Crystal & Case & Theory & Remark & Result \\
\hline
a-InGaZnO (In:Ga:Zn = 3:1:2) & metal atom (of those within 4 Å) whose 1s level changes most at an O vacancy (charge +2) & HSE06 ΔSCF on r2SCAN geometries & not checked against measurements; a learned potential made the glass; some sites include a lasting rearrangement of the glass & 1σ width of the In 3d core-level shift (CLS) distribution for the 12 sites where that species is In 0.25 eV; 1σ width of the Zn 2p core-level shift (CLS) distribution for the 9 sites where that species is Zn 0.20 eV \\
amorphous InGaZnO4 of low density (5.53 g/cm³) & nearest metal to an H on metal at an O vacancy holding one H (charge +1) & LAK ΔSCF on r2SCAN geometries & not checked against measurements; a learned potential made the glass; some sites aren't minima in HSE06; some sites include a lasting rearrangement of the glass & 1σ width of the In 3d core-level shift (CLS) distribution for the 6 sites where that species is In 0.24 eV \\
a-InGaZnO (In:Ga:Zn = 2:1:3) & metal with a share of the trapped electrons at an O vacancy holding one H (charge -1; with two electrons trapped on metals) & HSE06 ΔSCF on r2SCAN geometries & not checked against measurements; a learned potential made the glass; some sites may ionize in a larger cell; some sites include a lasting rearrangement of the glass; most sites are probably less stable than at charge +1 & 1σ width of the In 3d core-level shift (CLS) distribution for the 8 sites where that species is In 0.19 eV \\
amorphous In-Ga oxide (In:Ga = 3:1) & nearest metal to an H on metal at interstitial H (charge -1) & r2SCAN ΔSCF & not checked against measurements; a learned potential made the glass; some sites aren't minima in HSE06; some sites include a lasting rearrangement of the glass; most sites probably have a lower form & 1σ width of the In 3d core-level shift (CLS) distribution for the 13 sites where that species is In 0.23 eV \\
a-InGaZnO (In:Ga:Zn = 2:2:1) & nearest metal to an H on metal at interstitial H (charge -1) & HSE06 ΔSCF on r2SCAN geometries & not checked against measurements; a learned potential made the glass; some sites aren't minima in HSE06; some sites include a lasting rearrangement of the glass; most sites probably have a lower form & 1σ width of the In 3d core-level shift (CLS) distribution for the 15 sites where that species is In 0.27 eV \\
a-InGaZnO (In:Ga:Zn = 3:1:1) & metal atom (of those within 4 Å) whose 1s level changes most at an O vacancy (charge +2) & HSE06 ΔSCF on r2SCAN geometries & not checked against measurements; a learned potential made the glass; some sites aren't minima in HSE06; some sites include a lasting rearrangement of the glass & 1σ width of the In 3d core-level shift (CLS) distribution for the 10 sites where that species is In 0.30 eV \\
a-InGaZnO (In:Ga:Zn = 4:1:1) & nearest metal to an H on metal at interstitial H (charge -1) & LAK ΔSCF on r2SCAN geometries & not checked against measurements; a learned potential made the glass; some sites aren't minima in HSE06; some sites include a lasting rearrangement of the glass; most sites probably have a lower form & 1σ width of the In 3d core-level shift (CLS) distribution for the 11 sites where that species is In 0.19 eV \\
amorphous In-Zn mixed oxide with a molar In-to-Zn ratio of 5:1 & metal atom (of those within 4 Å) whose 1s level changes most at an O vacancy (charge +2) & r2SCAN ΔSCF & not checked against measurements; a learned potential made the glass; some sites aren't minima in HSE06; some sites include a lasting rearrangement of the glass & 1σ width of the In 3d core-level shift (CLS) distribution for the 7 sites where that species is In 0.24 eV \\
a-InGaZnO (In:Ga:Zn = 3:2:1) & metal atom (of those within 4 Å) whose 1s level changes most at interstitial H (charge +1) & HSE06 ΔSCF on r2SCAN geometries & not checked against measurements; a learned potential made the glass; some sites include a lasting rearrangement of the glass & 1σ width of the In 3d core-level shift (CLS) distribution for the 4 sites where that species is In 0.31 eV \\